diamond cubic Si, Cu_Si center, charge -2, spin 1/2, about Cs symmetry, nucleus: Si with 4 Si at 2.36 to 2.37 Å, 2.37 Å from the atom with the most spin, mean of 2 alike by PBEsol on HSE06 geometries (remark: the isotropic part lacks core polarization) → isotropic ²⁹Si hyperfine coupling a -11.7 MHz, axial ²⁹Si hyperfine coupling b (A∥ = a + 2b) -2.45 MHz